Simulation summary

When HRbTe [P2_1/m, no. 11] is calculated with HSE06, the mh* (harmonic average over directions) is 0.787 m0. When HfTiS4 [P-3m1] (4 + 4 superlattice) is calculated with r²SCAN+D3(BJ), the volume is 20.7 Å³ per atom. We ran OFR2 on Mn2Ni3Pt [P4/mmm, no. 123] (remark: doubtful: it includes the strain energy of another functional's geometry) and found that its heat of formation is -0.09 eV per atom. We ran LDA on Ti3V3MoFe [R-3] (2 + 2 superlattice) and found that its DOS near EF (about ±0.4 eV) is 1.253 states/eV per atom. When Co2MgNi2Zr [Imm2, no. 44] (superlattice, 1/1 stacking) is calculated with PBEsol, the G_VRH is 83.41 GPa, the E_VRH is 215.4 GPa, the maximum zone-centre phonon frequency ω_max of the modelled cell is 353.2 cm^-1, the isotropic Poisson ratio (VRH) is 0.291, the polycrystalline longitudinal sound velocity is 6.128 km s⁻¹ and the transverse elastic wave velocity in the polycrystal is 3.325 km s⁻¹. When AuNiSi2Zr [I-4m2, no. 119] is calculated with PET-OMat-S (machine-learned potential), the heat of formation is -0.55 eV per atom. When Au2NiRu [P4mm, no. 99] is calculated with PET-OMat-S (machine-learned potential), the volume is 15.1 Å³ per atom. When NiHgGa [P42/mmc] is calculated with PET-OMat-S (machine-learned potential), the second-order elastic constant C11 is 122.5 GPa, the second-order elastic constant C12 is 41.15 GPa, the second-order elastic constant C13 is 73.72 GPa, the second-order elastic constant C33 is 147.9 GPa, the second-order elastic constant C44 is -6.28 GPa and the maximum zone-centre phonon frequency ω_max of the modelled cell is 219.9 cm^-1. We ran r2SCAN on B2PuRh3 [P6/mmm, no. 191] and found that its DOS near EF (about ±0.4 eV) is 0.647 states/eV per atom, its spin polarization near the Fermi level is 54.09 % and its largest single-site spin moment (m_max) is 5.379 μB. We ran LAK on Ni2Sn3 [P-3m1] and found that its DOS near EF (about ±0.4 eV) is 0.508 states/eV per atom. When Al4Mn2NiPd [Pmmm, no. 47] (superlattice, 1/1 stacking) is calculated with MACE-MPA-0 (machine-learned potential), the bulk modulus B0 is 108 GPa. When CrMoCN [P-3m1] is calculated with PBEsol, the theoretical energy gap is 0.00 eV. We ran PBEsol on CoFe6MnNi2Pd2 [Pm, no. 6] (superlattice, 2/2 stacking) (remark: doubtful) and found that its mass per unit volume is 9.277 g/cc, its average nearest-neighbour interatomic distance is 2.476 Å, its unit cell dimension a is 4.423 Å, its unit cell dimension b is 2.546 Å, its lattice constant c is 24.77 Å and its lattice angle β of the conventional cell is 90.25 deg. When ordered Cu2GeTe0.5S0.5Se2 [Cm, no. 8] (superlattice, 1/1 stacking) is calculated with N12, the median photon energy of the optical transitions is 2.276 eV. We ran HSE06+D3(BJ) on a sheet of Ni3GeTe2 (two layers, turned 180°, Te over Te) and found that its theoretical energy gap is 0.00 eV. We ran MACE-MPA-0+D3(BJ) (machine-learned potential) on BCuHg2S2Se2 [P-4, no. 81] (superlattice, 2/2 stacking) and found that its volume is 20.6 Å³ per atom. We ran HSE06 on Cu4MoNbTi6 [Pmmm, no. 47] (superlattice, 1/1 stacking) and found that its DOS near EF (about ±0.4 eV) is 0.878 states/eV per atom. When CuMnNaTe2 [P3m1, no. 156] is calculated with PBEsol+U+SOC, the largest single-site spin moment (m_max) is 4.511 μB and the maximum absolute site-resolved orbital moment m_orb is 0.005 μB. We ran PET-OMat-S (machine-learned potential) on CoLaNi [Imma, no. 74] and found that its bulk modulus B0 is 88 GPa. We ran r2SCAN on AuCs2CuSeTe [C2/m, no. 12] (superlattice, 2/2 stacking) (remark: doubtful) and found that its mh* (harmonic average over directions) is 0.476 m0. When Hf2HgN [P63/mmc] is calculated with LDA, the heat of formation is -1.60 eV per atom. Measurements on BaO3Sn (Pm-3m) find a band gap of 3.1 eV (perovskite). When cubic BaO3Sn [Pm-3m, no. 221] is calculated with PBEsol, the theoretical energy gap is 0.86 eV. When Ag2BrCl2Cs [Cmcm, no. 63] is calculated with PBEsol, the heat of formation is -0.96 eV per atom. We ran SevenNet-0 (machine-learned potential) on Ca4LaLuGe2N2 [P4/mmm] (2 + 2 superlattice) and found that its volume is 22.1 Å³ per atom.